DFT results

GaCu$_{4}$Pd$_{7}$ (space group P$\bar{3}$m1, No. 164) by PET-OMAD-S (machine-learned potential) (remark: without LO-TO splitting) -> top zone-centre optical mode 243 1/cm
ordered LiBa$_{0.5}$Ca$_{0.5}$P(11$\bar{2}$0) (space group P$\bar{3}$m1, No. 164), d$_{slab}$ = 11.0 Å by sX-LDA -> EA 2.43 eV
PbSbO$_{2}$I (space group Cmcm, No. 63) by BEEF-vdW -> electron band mass 0.37 mₑ
GeRhTe3 (space group R-3), sheet, 1 layer by r2SCAN+D3(BJ) -> EA 4.31 eV